formula	space group	case	theory	remark	result
cubic Laves phase NaAu2	-	Cd replacing Na (CdNa), 1 in 8	PBE	-	substitution energy 0.66 eV
Ge3SiO8	C2	neutral O monovacancy (VO) (site 4 of 4), 24-atom cell	SCAN	-	theoretical largest E_g near the Fermi energy 4.135 eV; theoretical E_LUMO − E_HOMO 4.135 eV
Na2CoAlO4	C2/m	-	revPBE	-	theoretical largest E_g near the Fermi energy 1.126 eV; theoretical E_LUMO − E_HOMO 1.126 eV
W2Mo2S7Te	P1	As replacing S (AsS) (site 7 of 7), 1 in 14	optB88-vdW	doubtful: it includes the strain energy of another functional's geometry	substitution energy 2.04 eV
Sn2SiC	R3m	(11-20) surface plane, 7.7 Å film	r²SCAN	-	surface energy σ 0.70 J m-2
Fe2SeTe	Pmmn	(100) surface plane, 7.8 Å film	PBEsol	-	spin polarisation near the Fermi level -32.09 %; largest atomic spin magnetic moment 1.303 Bohr magnetons
Ga2Al2As3Sb	Pmm2	-	PBEsol	-	electron effective mass 0.13 m_0
α-lithium aluminium oxide	-	(11-20) surface plane, 5.7 Å film	PBE	-	mean distance to the closest neighbouring atom 1.854 angstrom; slab thickness between the outermost nuclei 4.300 angstrom; shortest interatomic distance d_min 1.778 angstrom